DFT results

O-deficient site (V_O) with added N close to the a-HfO2/a-In2O3 interface, 5.4 Å into the a-HfO2 from interface 1 by r2SCAN (remark: one site in one model; one charge is only metastable; includes a wider rearrangement of the stack; the same calculation in HSE06 missed its lab check) → (+1/0) charge transition level above the a-In2O3 VBM 1.55 eV